Computed values

LDA run on molybdenum oxide (MoO2) in Fm-3m, no. 225, (311) facet, t_film = 8.9 Å (remark: doubtful) finished: workfunction = 4.70 eV [experiment: MoO2 (P21/c): work function 5.9 eV (photoemission spectroscopy)]